We ran DFT-PBEsol on Ti substituting for Sr in SrSiO3 [Pm-3m] (1 in 8) and found that its cell parameter a is 3.647 Å and its relative change in mean atomic volume is -0.362 %.
When K4MgCdSn2 [P-6m2] is calculated with r2SCAN+rVV10 (remark: doubtful: it includes the strain energy of another functional's geometry), the heat of formation is -0.2 eV atom⁻¹.
We ran DFT-r2SCAN on SnAl$_3$Ir$_2$Cd$_2$ [Cm] and found that its heat of formation is -0.4 eV atom⁻¹.
We ran DFT-PBEsol on a (001) slab of InCo$_8$ [I4/mmm] (d$_{slab}$ = 3.6 Å) and found that its average DOS within approximately ±0.2 eV of the Fermi level is 1.131 states/eV per atom, its degree of spin polarisation around E$_F$ is -66.26 % and its maximum spin magnetic moment on a single atom is 1.784 μB.